Simulation summary

With ωB97X-D3(BJ), we obtain for the reaction of MoO2F2 with Si2Cl6 to form MoO2(SiCl3)F and SiCl3F in the gas phase an activation entropy at 298 K and 1 bar (from separated reactants, singlet path) of -191.2 J/(mol K) and a zero-point contribution to the activation enthalpy (from separated reactants, singlet path) of 2.8 kJ/mol. Calculations on gas-phase Al(CH3CH(CH3)O)(CH3O)(CH3) + CH3OH → Al(CH3CH(CH3)O)(CH3O)2 + CH4 with ωB97X-D3(BJ) yield an activation entropy at 298 K and 1 bar (from separated reactants, singlet path) of -169.7 J/(mol K) and a zero-point contribution to the activation enthalpy (from separated reactants, singlet path) of -4.9 kJ/mol. Calculations on the gas-phase reaction VCl4 + HI → VCl3I + HCl with ωB97X-D3(BJ) yield an activation entropy at 298 K and 1 bar (from separated reactants, doublet path) of -135.0 J/(mol K) and a zero-point contribution to the activation enthalpy (from separated reactants, doublet path) of -1.9 kJ/mol. With ωB97X-D3(BJ), we obtain for the gas-phase abstraction Ir(EtCp)(CO)2 + H → Ir(cyclo[C(CH2CH2)CHCHCHCH])(CO)2 + H2 an activation entropy at 298 K and 1 bar (from separated reactants, doublet path) of -98.3 J/(mol K) and a zero-point contribution to the activation enthalpy (from separated reactants, doublet path) of -6.8 kJ/mol.